[SCAN] scandium orthoaluminate (ScAlO3) (R3c, rhombohedral), -1% [1-100] uniaxial strain (remark: doubtful): electron band mass = 2.56 m_0
[GGA-PBE] Cd3 Mg3 Se1 Te5 (P3m1, trigonal), [11-20], [1-100] shear strain component = +1.5%: electron band mass = 0.12 m_0
[mBJ] Ge1 O8 Si1 Sn2 (C2/m, monoclinic): electron band mass = 0.31 m_0
[GGA-PBE] Al2 Hf1 O6 Sr1 (I-42m, tetragonal): electron band mass = 1.16 m_0
[GGA-PBE] GeSiO4 (P321), -0.8% biaxial strain in the (0001) plane: electron band mass = 0.57 m_0
[GGA-PBEsol] HfSi3O8 (P3m1), on the lattice of GeSi3O8: electron band mass = 0.67 m_0
[r²SCAN] In1 N3 Sc1 Y1 (I4mm, tetragonal) (remark: doubtful): electron band mass = 0.34 m_0
[r²SCAN] delafossite copper tantalum nitride, -2% [1-100] uniaxial strain (remark: doubtful): electron band mass = 0.33 m_0
[LDA] Sc7InN8 (C2/m), +1.5% uniaxial strain along [010]: electron band mass = 0.28 m_0
[MS2] C5 Ge1 Si5 Sn1 (R3, rhombohedral), ε_biax = -2% in the (0001) plane (remark: doubtful): electron band mass = 0.40 m_0
[GGA-PBEsol] Li2 S4 Sn1 Sr1 (I-42m, tetragonal), -1.2% [100] uniaxial strain (remark: doubtful): electron band mass = 0.65 m_0
[mBJ] Pb2P2S7 (C2) (remark: doubtful): electron band mass = 0.76 m_0
[r²SCAN] In1 La2 O6 Sc1 (Fm-3m, cubic): electron band mass = 0.78 m_0
[TPSS] O6 Pb2 Sn1 Zr1 (P4/mmm, tetragonal), at p = 4 GPa: electron band mass = 0.27 m_0
[PW91] HfSiO4 (F-43m): electron band mass = 0.51 m_0
[GGA-PBE] F3 La4 N3 (P2/m, monoclinic): electron band mass = 0.62 m_0
[LDA] caesium lead iodide (CsPbI3) (Pm-3m, cubic): electron band mass = 0.13 m_0
[GGA-PBE] Al2 Lu1 O6 Sc1 (I-42m, tetragonal): electron band mass = 1.16 m_0
[PBE+D3(BJ)] P2 Pb1 Sn1 (R3m, rhombohedral), ε_biax = +1.5% in the (0001) plane: electron band mass = 0.13 m_0
[GGA-PBE] Ba2 O9 Sr1 Ti3 (Cmmm, orthorhombic), at p = 4 GPa: electron band mass = 0.59 m_0
[GGA-PBE] Al1 As1 Ga1 Sb1 (R3m, rhombohedral), at p = 1 GPa: electron band mass = 0.06 m_0
[r2SCAN+rVV10] InBN2 (Aem2): electron band mass = 0.47 m_0
[r2SCAN+D3(BJ)] Ga2 In2 Se3 Te1 (P3m1, trigonal): electron band mass = 0.13 m_0
[GGA-PBEsol] BaPbTi2O6 (Amm2), at 3 GPa: electron band mass = 0.69 m_0
[GGA-PBEsol] Li2 O6 Sb1 Ta1 (R3, rhombohedral), ε_biax = +2.4% in the (11-20) plane (remark: doubtful): electron band mass = 0.66 m_0
[LDA] Al1 Bi1 O3 (R3m, rhombohedral), ε_biax = +1.5% in the (0001) plane: electron band mass = 0.26 m_0
[GGA-PBE] Zn2GaIn3O8 (Cm): electron band mass = 0.16 m_0
[GGA-PBEsol] Al3 As1 In2 P4 (R3m, rhombohedral): electron band mass = 0.35 m_0
[GGA-PBEsol] Al1 Cu1 Ge1 Se4 (I-4, tetragonal) (remark: doubtful): electron band mass = 0.52 m_0
[optB86b-vdW] PbHfO2S (P4/mmm), at 12 GPa: electron band mass = 0.16 m_0
[r²SCAN] Cu2 N2 Th1 (P-3, trigonal), at p = 6 GPa: electron band mass = 5.11 m_0
[r2SCAN+D3(BJ)] LiAgH2O2 (Pma2): electron band mass = 1.45 m_0